## Lu2TaNbO8 [P2], Zr_Lu defect (site 2 of 2), 1-in-4 replacement
GGA-PBEsol results
net magnetic moment of the simulation cell (spin only): 1 Bohr magnetons
highest spin magnetic moment among all atomic sites: 0.177 Bohr magnetons

## ZrAu2Ga [Fm-3m]
GGA-PBEsol results
formation enthalpy: -0.5 eV per atom

## Ga2Al3O8 [C2/m], N_O defect (site 1 of 3), 1-in-16 replacement
GGA-PBEsol results
substitution energy E_sub: 5.4 eV

## HfWO4 [I41md], (110) face, thickness t = 9.6 Å
r²SCAN results
E_surf: 1.4 J/m^2

## Au3Cu [Pmmn], Ag_Au defect (site 2 of 2), 1-in-24 replacement
HSE results
electronic DOS in a window of about ±0.4 eV centered on the Fermi energy: 0.238 states/eV per atom

## IrPtGe2 [P21/m]
PET-MAD-S 1.6 (machine-learned potential) results
K_0: 144 GPa

## Ru3CoNiAl5 [P4mm], N_i^× defect, 40-site supercell
r²SCAN results
electronic DOS in a window of about ±0.4 eV centered on the Fermi energy: 0.426 states/eV per atom

## Pb4MgS3Se2 [I4mm]
PET-OMat-S (machine-learned potential) results
volume: 27 Å³ per atom

## Mg3Y4Ru2 [P2/m], (110) surface, 10.2 Å film
HSE results
computed bandgap energy: 0.0 eV

## HfTi5Ga6 [Immm]
GGA-PBEsol results
K_0: 127 GPa

## HfNiGe [Pnma], (100) face, thickness t = 6.4 Å
r²SCAN results
E_surf: 2.3 J/m^2

## Mg3Ni8Sn [Cm], neutral Mg vacancy (next to 4 Mg and 12 Ni), 36-atom cell
HSE results
electronic DOS in a window of about ±0.4 eV centered on the Fermi energy: 0.587 states/eV per atom

## LaYInGa [P4mm], (110) surface, 5.2 Å film
r²SCAN results
electronic DOS in a window of about ±0.2 eV centered on the Fermi energy: 0.828 states/eV per atom

## SnGeSi4N8 [Pm]
WC results
remark: doubtful: it includes the strain energy of another functional's geometry
formation enthalpy: -0.7 eV per atom

## Pd2Ni [Immm]
r2SCAN+rVV10 results
electronic DOS in a window of about ±0.2 eV centered on the Fermi energy: 1.150 states/eV per atom
mean Fermi velocity ⟨v_F⟩: 3.055 10⁵ m/s
spin polarization near the Fermi level: -78.34 %
highest spin magnetic moment among all atomic sites: 1.056 Bohr magnetons

## CaRuO3 [R-3c]
GGA-PBEsol results
remark: doubtful
net magnetic moment μ: 0.0 Bohr magnetons per atom

## RhSn4 [I41/acd], (001) face, thickness t = 17.4 Å
HISS results
remark: doubtful
electronic DOS in a window of about ±0.2 eV centered on the Fermi energy: 0.206 states/eV per atom

## wolframite-type ScNbO4 [P2/c], K substituting for Sc, 1 in 8
HSE results
cell parameter a: 4.825 Å
lattice parameter b: 5.735 Å
c lattice constant: 5.177 Å
⟨d_NN⟩ (dopant site, 6-fold coordination): 2.508 Å
change in cell volume per atom: 3.241 %

## Si6C5Ge [P-4m2]
TM results
electronic DOS in a window of about ±0.4 eV centered on the Fermi energy: 0.131 states/eV per atom

## Y2PdGa [Fm-3m], Hf_Y defect, 1-in-16 replacement
r²SCAN results
substitution energy E_sub: 0.5 eV

## Na2AuCoO4 [Amm2], (010) face, thickness t = 3.6 Å
PBEsol+U results
remark: not the ground state; doubtful: it includes the strain energy of another functional's geometry
E_surf: 0.1 J/m^2

## La2RuAgC [P4/mmm]
r²SCAN results
cell parameter a: 5.365 Å
c lattice constant: 3.895 Å

## AuN2Te [P-1]
rev-vdW-DF2 results
electron effective mass: 0.76 m_e

## TaPd [P4/mmm], (110) face, thickness t = 5.9 Å
r2SCAN+SOC results
electronic DOS in a window of about ±0.2 eV centered on the Fermi energy: 0.729 states/eV per atom